amorphous InGaZnO4 of low density (4.75 g/cm³), O atom (bonded to 2 In and 1 Ga; 2.34 Å from the defect) at interstitial H (charge +1; as a hydroxyl; nearest metals In at 2.5 Å, In at 2.6 Å, In at 2.7 Å, Zn at 2.9 Å and Ga at 3.2 Å); LAK on r2SCAN geometries (remark: such values missed their lab check; a learned potential made the glass); C_Q(¹⁷O): 4.42 MHz
low quartz (silica), complex of a hydrogen interstitial defect and magnesium replacing silicon (H_i–Mg_Si), total spin moment of 1 μB in the +2 charge state and 0 μB in the +1 charge state; HISS (remark: it has rearranged away from the named sites; the same atoms are lower as another defect; such values missed their lab check); 0 K emission peak width (FWHM) for capture of a CBM electron by the +2 charge state: 0.74 eV
monoclinic hafnium oxide in P21/c, complex of fluorine replacing oxygen and carbon replacing oxygen (F_O–C_O), most stable geometry for each charge state; r2SCAN meta-GGA (remark: not checked against measurements); relaxation volume ΔV_rel of the +2 charge state, Fermi energy at the valence band edge: 2.1 Å³; relaxation volume of the defect with charge +2, electron chemical potential at the CBM: 3.8 Å³
HCO on Mo(110) with 6.2 preadsorbed O atoms per nm², slab area 1.12 × 10⁻¹⁴ cm² per cell; RPBE//rev-vdW-DF2 (remark: the same calculation in rev-vdW-DF2 missed its lab check on clean surfaces); ΔEf (vs. CH4(g), H2O(g), H2(g)): 1.53 eV; adsorption energy penalty vs. the clean surface (positive = weaker binding): 0.57 eV